First-principles data

Within PBEsol on r2SCAN geometries, an In atom dissolved interstitially in amorphous W4N (initially placed in the largest voids and relaxed, averaged over sites) (remark: the same calculation in r2SCAN missed its lab check; a learned potential made the glass; a lower path may be missing; other atoms move most in some hops; an estimate, as the glass settled further at some sites; single hops understate the barrier to diffusion) is found to have a saddle-point solution energy of the lowest-barrier hop vs. bulk In of 4.23 eV.